{"compound": "Si-Si bond oxidation in an aqueous medium with HO2⁻ as the oxidant (silicon represented by a SiH(SiH3)2-SiH3 cluster)", "system": "reactants plus 4 explicit H2O, etchant conc. 1 M, multistep oxidative route", "method": "r²SCAN-D4/SMD//B3LYP-D4", "remark": "this method missed its lab check", "Gibbs free energy of activation ΔG‡ at 25 °C for the greatest climb from the reactants or any previously reached minimum [kJ/mol]": 35.3, "log10(k_Eyring/s⁻¹) per bond at 25 °C with 1 mol/L etchant": 6.6}